{"formula": "a-InGaZnO₄ (cooling rate 270 K/ps)", "case": "O atom (bonded to 1 In, 1 Ga and 2 Zn; 3.37 Å from the defect) at an O vacancy holding one H (charge -1; as H on metal; the missing O was bonded to 1 In, 1 Ga and 2 Zn; nearest metals Zn at 1.7 Å, Zn at 1.8 Å, Ga at 1.8 Å, In at 2.6 Å and Zn at 3.3 Å)", "xc": "HSE06 on r2SCAN geometries", "remark": "such values missed their lab check; a learned potential made the glass; it may ionize in a larger cell; metals trap two of the electrons, and in HSE06 such forms are almost never as stable as charge +1", "C_Q(¹⁷O) [MHz]": 3.55}